At the r2SCAN+U level, CaMnO2 in No. 59 shows a rms displacement along one axis at 0 K (Ca) of 0.044 Å, a rms displacement along one axis at 0 K (Mn) of 0.045 Å and a rms displacement along one axis at 0 K (O) of 0.058 Å. At the r2SCAN meta-GGA level, NbRhGe in No. 216 shows a rms displacement along one axis at 0 K (Nb) of 0.032 Å, a rms displacement along one axis at 0 K (Rh) of 0.032 Å and a rms displacement along one axis at 0 K (Ge) of 0.037 Å. At the r2SCAN meta-GGA level, TlBS2 in R-3m shows a rms displacement along one axis at 0 K (Tl) of 0.048 Å, a rms displacement along one axis at 0 K (B) of 0.060 Å and a rms displacement along one axis at 0 K (S) of 0.053 Å. According to r2SCAN meta-GGA, SrCaAl2Si2N6 in No. 1 has a rms displacement along one axis at 0 K (Sr) of 0.039 Å, a rms displacement along one axis at 0 K (Ca) of 0.050 Å, a rms displacement along one axis at 0 K (Al) of 0.042 Å, a rms displacement along one axis at 0 K (Si) of 0.039 Å and a rms displacement along one axis at 0 K (N) of 0.052 Å. According to r2SCAN meta-GGA, Ca2ZnSnO5 in Cmc21 has a rms displacement along one axis at 0 K (Ca) of 0.049 Å, a rms displacement along one axis at 0 K (Zn) of 0.041 Å, a rms displacement along one axis at 0 K (Sn) of 0.031 Å and a rms displacement along one axis at 0 K (O) of 0.056 Å. At the r2SCAN+U level, NiFe2(PO4)2 in No. 14 shows a rms displacement along one axis at 0 K (Ni) of 0.041 Å, a rms displacement along one axis at 0 K (Fe) of 0.043 Å, a rms displacement along one axis at 0 K (P) of 0.040 Å and a rms displacement along one axis at 0 K (O) of 0.056 Å. At the r2SCAN meta-GGA level, Ho2SiO5 in P21/c shows a rms displacement along one axis at 0 K (Ho) of 0.030 Å, a rms displacement along one axis at 0 K (Si) of 0.039 Å and a rms displacement along one axis at 0 K (O) of 0.055 Å. According to r2SCAN meta-GGA, Ca2Pd2Al in No. 15 has a rms displacement along one axis at 0 K (Ca) of 0.054 Å, a rms displacement along one axis at 0 K (Pd) of 0.041 Å and a rms displacement along one axis at 0 K (Al) of 0.055 Å. According to r2SCAN+rVV10, Cs2Sr2BiSb in No. 99 has a rms displacement along one axis at 0 K (Cs) of 0.058 Å, a rms displacement along one axis at 0 K (Sr) of 0.048 Å, a rms displacement along one axis at 0 K (Bi) of 0.041 Å and a rms displacement along one axis at 0 K (Sb) of 0.045 Å. According to r2SCAN meta-GGA, Co3MnSe4 in P-43m has a rms displacement along one axis at 0 K (Co) of 0.047 Å, a rms displacement along one axis at 0 K (Mn) of 0.045 Å and a rms displacement along one axis at 0 K (Se) of 0.044 Å. According to r2SCAN+rVV10, ThSe3 (thorium triselenide) in No. 11 has a rms displacement along one axis at 0 K (Th) of 0.031 Å and a rms displacement along one axis at 0 K (Se) of 0.046 Å. At the r2SCAN meta-GGA level, MnGa2Se4 in I-4 shows a rms displacement along one axis at 0 K (Mn) of 0.051 Å, a rms displacement along one axis at 0 K (Ga) of 0.045 Å and a rms displacement along one axis at 0 K (Se) of 0.044 Å. According to r2SCAN meta-GGA, Sr2ZnO3 in No. 15 has a rms displacement along one axis at 0 K (Sr) of 0.041 Å, a rms displacement along one axis at 0 K (Zn) of 0.040 Å and a rms displacement along one axis at 0 K (O) of 0.062 Å. At the r2SCAN+rVV10 level, ZrSiTe (zirconium silicon telluride) in No. 129 shows a rms displacement along one axis at 0 K (Zr) of 0.034 Å, a rms displacement along one axis at 0 K (Si) of 0.049 Å and a rms displacement along one axis at 0 K (Te) of 0.035 Å. According to r2SCAN meta-GGA, VAsO4 in No. 14 has a rms displacement along one axis at 0 K (V) of 0.040 Å, a rms displacement along one axis at 0 K (As) of 0.034 Å and a rms displacement along one axis at 0 K (O) of 0.059 Å. At the r2SCAN+rVV10 level, Cs2AgCl3 in No. 62 shows a rms displacement along one axis at 0 K (Cs) of 0.050 Å, a rms displacement along one axis at 0 K (Ag) of 0.056 Å and a rms displacement along one axis at 0 K (Cl) of 0.067 Å.